At the DFT-r2SCAN level, ZnP2I in P21/c shows a theoretical density of 4.07 g cm⁻³, a decomposition energy ΔEd (compound minus competing phases) of 44 meV atom⁻¹ and a cohesive energy (E_coh) of 2.72 eV/atom.
At the DFT-r2SCAN level, PaV2Si2C in P4/mmm shows a theoretical density of 7.78 g cm⁻³, a decomposition energy ΔEd (compound minus competing phases) of -62 meV atom⁻¹, a cohesive energy (E_coh) of 6.13 eV/atom and a density of states at the Fermi energy of 0.51 per eV per atom.
According to DFT-r2SCAN, Zr36OsAu17C18 in P-6m2 has a theoretical density of 9.59 g cm⁻³, a cohesive energy (E_coh) of 6.40 eV/atom and a density of states at the Fermi energy of 0.84 per eV per atom.
According to DFT-PBEsol, TiPt5Si in P4/mmm has a theoretical density of 16.62 g cm⁻³, a decomposition energy ΔEd (compound minus competing phases) of -27 meV atom⁻¹ and a density of states at the Fermi energy of 0.19 per eV per atom.
At the DFT-r2SCAN level, α-Pt2Si shows a theoretical density of 14.99 g cm⁻³, a decomposition energy ΔEd (compound minus competing phases) of -73 meV atom⁻¹, a cohesive energy (E_coh) of 6.11 eV/atom and a density of states at the Fermi energy of 0.23 per eV per atom. Measurements on it find a density of 15.196 g/cm³ (α, ZrH2 type, at 34 at.% Si, X-ray density).
According to r2SCAN+rVV10, In2Se3 in P31m (no spin) has a theoretical density of 5.76 g cm⁻³ and a cohesive energy (E_coh) of 3.31 eV/atom. Measurements on In2Se3 (P63/mmc) find a density of 5.67 g/cm³. Measurements on In2Se3 (phase not stated) find a cohesive energy of 3.05 eV per atom (heats of formation).
At the DFT-r2SCAN level, CsLa3Ir3Si10 in Pmmn shows a theoretical density of 6.79 g cm⁻³, a decomposition energy ΔEd (compound minus competing phases) of 45 meV atom⁻¹, a cohesive energy (E_coh) of 5.50 eV/atom and a density of states at the Fermi energy of 0.32 per eV per atom.
At the DFT-r2SCAN level, Li2CdSiS4 in P-421m shows a theoretical density of 2.79 g cm⁻³, a decomposition energy ΔEd (compound minus competing phases) of 37 meV atom⁻¹ and a cohesive energy (E_coh) of 3.68 eV/atom. In experiments on Li2CdSiS4 (orthorhombic, Pmn21), the density is 2.88 g/cm³ (X-ray density).
According to r2SCAN+rVV10, Mg4CdIn4Ga2O8(PO4)4 in C2/m has a theoretical density of 5.07 g cm⁻³ and a cohesive energy (E_coh) of 5.16 eV/atom.
At the DFT-r2SCAN level, MgRe2N4 in Pnnm shows a theoretical density of 10.06 g cm⁻³ and a cohesive energy (E_coh) of 5.63 eV/atom.
According to DFT-r2SCAN, Ni2In2Ga in P-3m1 has a theoretical density of 8.56 g cm⁻³, a decomposition energy ΔEd (compound minus competing phases) of 8 meV atom⁻¹, a cohesive energy (E_coh) of 3.67 eV/atom and a density of states at the Fermi energy of 0.28 per eV per atom.
At the HSEsol level, Li8Sn11SBr32 in C2/m shows a theoretical density of 4.03 g cm⁻³.
According to DFT-r2SCAN, TaNbS in P4/nmm has a theoretical density of 9.90 g cm⁻³, a cohesive energy (E_coh) of 6.47 eV/atom and a density of states at the Fermi energy of 0.64 per eV per atom.
At the DFT-r2SCAN level, DyCo2In in Pmma shows a theoretical density of 9.12 g cm⁻³, a decomposition energy ΔEd (compound minus competing phases) of 9 meV atom⁻¹ and a density of states at the Fermi energy of 0.55 per eV per atom.
At the r2SCAN+rVV10 level, Ag2MgGeTe4 in I-42m shows a theoretical density of 5.43 g cm⁻³, a decomposition energy ΔEd (compound minus competing phases) of 37 meV atom⁻¹ and a cohesive energy (E_coh) of 3.06 eV/atom.
According to DFT-r2SCAN, Ba2PbUO6 in P21/c has a theoretical density of 7.67 g cm⁻³, a decomposition energy ΔEd (compound minus competing phases) of 30 meV atom⁻¹ and a cohesive energy (E_coh) of 5.86 eV/atom.
At the DFT-r2SCAN level, TiP2 in C2/m shows a theoretical density of 3.93 g cm⁻³, a cohesive energy (E_coh) of 4.52 eV/atom and a density of states at the Fermi energy of 0.483 per eV per atom. In the lab, TiP2 (phase not stated) shows a density of 4.272 g/cm³ (X-ray).
At the DFT-r2SCAN level, pyrochlore Tb2Ge2O7 shows a theoretical density of 7.77 g cm⁻³ and a decomposition energy ΔEd (compound minus competing phases) of -40 meV atom⁻¹.
At the DFT-r2SCAN level, NiAl in P213 (no spin) shows a theoretical density of 5.93 g cm⁻³, a cohesive energy (E_coh) of 4.76 eV/atom and a density of states at the Fermi energy of 0.274 per eV per atom. Experiment gives NiAl (B2, Pm-3m) a density of 5.9 g/cm³ (approximate).
According to DFT-r2SCAN, Na3Cu3P2 in R-3m has a theoretical density of 3.65 g cm⁻³, a decomposition energy ΔEd (compound minus competing phases) of -17 meV atom⁻¹ and a cohesive energy (E_coh) of 3.12 eV/atom.
At the DFT-r2SCAN level, Ti2V2Mo6ZnGe3C8 in Cm shows a theoretical density of 7.42 g cm⁻³, a decomposition energy ΔEd (compound minus competing phases) of 74 meV atom⁻¹, a cohesive energy (E_coh) of 6.09 eV/atom and a density of states at the Fermi energy of 0.29 per eV per atom.
At the DFT-r2SCAN level, LiY4ZnSi2 in I4/mcm shows a theoretical density of 4.25 g cm⁻³, a cohesive energy (E_coh) of 4.17 eV/atom and a density of states at the Fermi energy of 0.775 per eV per atom.
According to DFT-r2SCAN, Ga4As2O9 in P-4n2 has a theoretical density of 5.28 g cm⁻³ and a cohesive energy (E_coh) of 4.60 eV/atom.
At the r2SCAN+rVV10 level, LaAsO3 in P21/m shows a theoretical density of 6.22 g cm⁻³, a decomposition energy ΔEd (compound minus competing phases) of -63 meV atom⁻¹ and a cohesive energy (E_coh) of 5.87 eV/atom.
At the r2SCAN+rVV10 level, AlTe in P21/c shows a theoretical density of 3.88 g cm⁻³, a decomposition energy ΔEd (compound minus competing phases) of 75 meV atom⁻¹ and a cohesive energy (E_coh) of 3.48 eV/atom.
At the DFT-r2SCAN level, Gd5Rh11 in P3m1 shows a theoretical density of 11.29 g cm⁻³, a decomposition energy ΔEd (compound minus competing phases) of 40 meV atom⁻¹, a cohesive energy (E_coh) of 5.65 eV/atom and a density of states at the Fermi energy of 0.63 per eV per atom.
According to DFT-r2SCAN, β-InSe in P63/mmc has a theoretical density of 5.21 g cm⁻³, a decomposition energy ΔEd (compound minus competing phases) of -61 meV atom⁻¹ and a cohesive energy (E_coh) of 3.14 eV/atom. Experimentally, InSe (P63/mmc) has a density of 5.55 g/cm³ (hexagonal).
At the r2SCAN+rVV10 level, InGeAsO6 in P-31c shows a theoretical density of 6.36 g cm⁻³, a decomposition energy ΔEd (compound minus competing phases) of -14 meV atom⁻¹ and a cohesive energy (E_coh) of 4.75 eV/atom.
At the r2SCAN+D4 level, Sb2As2OSe2S3 in P21 shows a theoretical density of 4.46 g cm⁻³ and a decomposition energy ΔEd (compound minus competing phases) of 36 meV atom⁻¹.
At the DFT-r2SCAN level, Ti8Ga5N4 in P-6m2 shows a theoretical density of 5.80 g cm⁻³, a decomposition energy ΔEd (compound minus competing phases) of 14 meV atom⁻¹, a cohesive energy (E_coh) of 5.41 eV/atom and a density of states at the Fermi energy of 0.41 per eV per atom.
At the DFT-r2SCAN level, Zr3NbC4 in R-3m shows a theoretical density of 6.85 g cm⁻³, a decomposition energy ΔEd (compound minus competing phases) of 7 meV atom⁻¹, a cohesive energy (E_coh) of 7.67 eV/atom and a density of states at the Fermi energy of 0.25 per eV per atom.
At the DFT-r2SCAN level, Tm2Ru2Sn in P4/mbm shows a theoretical density of 10.73 g cm⁻³, a decomposition energy ΔEd (compound minus competing phases) of 58 meV atom⁻¹ and a density of states at the Fermi energy of 0.38 per eV per atom.